Computed values

Experiment gives Ti2AlN (P63/mmc) a bulk modulus of 169 GPa (MAX phase).
Q: What does r²SCAN give for Ti₂AlN MAX phase?
A: The bulk modulus B0 is 168 GPa.

Q: What does an estimate of Ce³⁺'s light (r2SCAN+U ΔSCF and a learned potential's force constants) give for BaZn(CO₃)F₂ (P6₃/m, #176)?
A: The estimated Stokes shift of the Ce³⁺ emission is 0.42 eV and the estimated bandwidth of each component of the Ce³⁺ emission doublet at 300 K is 254 meV.

Q: What does a hydrogen-like model (on r2SCAN+rVV10's band mass) give for germanium replacing antimony in wurtzite indium monoantimonide (P6₃mc, #186) (remark: a hydrogen-like estimate)?
A: The energy of the defect's acceptor level (E_VBM = 0) is 0.03 eV and the energy separation between the deepest defect level and the nearest band edge is 0.03 eV.

Task: estimate the r²SCAN result for BaMg₂Sb₂(202̄1) surface (P3̄m1, #164).
Answer: surface energy σ 0.53 J m-2

Q: What does the study of a defect in HSE06 (with r2SCAN+rVV10's lattice and size correction) give for interstitial Bi in NdSb3Se6 (P21/m) (remark: 4f levels left out)?
A: The depth of the defect donor level from the conduction band edge (HSE06 hybrid functional) is 0.42 eV and the defect acceptor charge transition level (CTL) relative to EV from the HSE06 hybrid functional is 0.72 eV.

Task: estimate the GW (G0W0@r2SCAN) result for Ba₂GeP₂ (P2₁/c, #14) (start: r²SCAN).
Answer: calculated bandgap energy 1.09 eV

Task: estimate the r2SCAN+rVV10 result for Sr2CuAl7 (P-4m2).
Answer: modulus of rigidity (G) 36 GPa and E-modulus 91 GPa

Task: estimate the r²SCAN result for neodymium tin oxide(110) surface (Fd3̄m, #227).
Answer: surface energy σ 1.38 J m-2

Task: estimate the r²SCAN result for ScTi₂PtN(100) surface (I4/mcm, #140).
Answer: workfunction 3.08 eV

Task: estimate the a learned potential, on slabs that it relaxed and DFT didn't result for BiMoO₄ (P1̄, #2).
Answer: weighted surface energy ⟨γ⟩ from the Wulff construction (slabs optimised with an ML potential, not with DFT) 0.58 J m-2, Wulff area fraction of the main facet family from slabs relaxed with a machine-learning potential but not with DFT 14 %, flatness of the Wulff polyhedron based on surface slabs relaxed only with a machine-learned force field 1.09, Wulff shape elongation (MLIP-relaxed slabs, no DFT relaxation) 1.13 and equilibrium morphology sphericity (slabs optimised by ML potential, not by DFT) 0.946

Q: What does the study of doping limits (r2SCAN+rVV10, against HSE06's band edges) give for Ca₃GaAs₃ (Pnma, #62)?
A: The upper limit of the Fermi level under n-type doping, measured down from the CBM is -0.146 eV and the lowest Fermi level attainable by p-type doping, referenced to the VBM is -0.30 eV.

Q: What does HSE06 give for SmTiO3 (Pnma)?
A: The mean atomic volume is 11.9 Å^3/atom.